When the gas-phase dissociative ionization e⁻ + TiF4(PMe3) → TiF4 + PMe3⁺ + 2 e⁻ is calculated with PBE0-D3(BJ)//ωB97X-D3(BJ) (remark: not checked against measurements), the E_th (thermochemical, 0 K) is 8.30 eV.

We ran B2GP-PLYP-D3(BJ)//ωB97X-D3(BJ) on the gas-phase dissociative ionization e⁻ + GaH(PH3) → GaH + PH3⁺ + 2 e⁻ (remark: not checked against measurements) and found that its E_th (thermochemical, 0 K) is 9.94 eV.

When the gas-phase dissociative electron attachment e⁻ + ZnMe(hmds) → Zn(hmds) + CH3⁻ (hmds: bis(trimethylsilyl)amido) is calculated with ωB97M-V//ωB97X-D3(BJ) (remark: not checked against measurements), the E_th (thermochemical, 0 K) is 3.25 eV.

When the gas-phase dissociative ionization e⁻ + AlH3(NCMe) → AlH2(NCMe) + H⁺ + 2 e⁻ (NCMe: acetonitrile) is calculated with CCSD(T)//ωB97X-D3(BJ) (remark: not checked against measurements), the E_th (thermochemical, 0 K) is 17.08 eV.

We ran CCSD(T)//ωB97X-D3(BJ) on electron-attachment-induced SiH3 loss from gas-phase B(SiH3)2 giving B(SiH3)⁻ (remark: not checked against measurements) and found that its E_th (thermochemical, 0 K) is 2.27 eV.

We ran r2SCAN-D4//ωB97X-D3(BJ) on the gas-phase DI channel e⁻ + ZrI3 → 2e⁻ + ZrI2⁺ + I (remark: not checked against measurements; includes a large, rough spin-orbit shift) and found that its E_th (thermochemical, 0 K) is 10.70 eV.

We ran r2SCAN-D4//ωB97X-D3(BJ) on the gas-phase electron-impact dissociative ionization Nb(SiH3)F4 + e⁻ → F⁺ + Nb(SiH3)F3 + 2e⁻ (remark: not checked against measurements) and found that its E_th (thermochemical, 0 K) is 22.94 eV.

We ran ωB97M-V//ωB97X-D3(BJ) on the gas-phase dissociative electron attachment e⁻ + Zr(NMe2)(OH)3 → Zr(NMe2)(OH)2 + OH⁻ (remark: not checked against measurements) and found that its E_th (thermochemical, 0 K) is 3.64 eV.

When the gas-phase dissociative electron attachment e⁻ + HfCl3(OPh) → HfCl2(OPh) + Cl⁻ is calculated with B2GP-PLYP-D3(BJ)//ωB97X-D3(BJ) (remark: not checked against measurements), the E_th (thermochemical, 0 K) is 1.81 eV.

When the gas-phase dissociative electron attachment e⁻ + AlHPh → AlH⁻ + Ph is calculated with ωB97M-V//ωB97X-D3(BJ) (remark: not checked against measurements), the E_th (thermochemical, 0 K) is 2.22 eV.

We ran ωB97M-V//ωB97X-D3(BJ) on the gas-phase ion-pair formation e⁻ + RuH(CO)2 → RuH(CO)⁻ + CO⁺ + e⁻ (remark: not checked against measurements; a ground state's spin is unsure) and found that its E_th (thermochemical, 0 K) is 14.74 eV.

We ran PBE0-D3(BJ)//ωB97X-D3(BJ) on the gas-phase ion-pair formation e⁻ + Mg(NMe2) → Mg⁺ + NMe2⁻ + e⁻ (remark: not checked against measurements) and found that its E_th (thermochemical, 0 K) is 8.41 eV.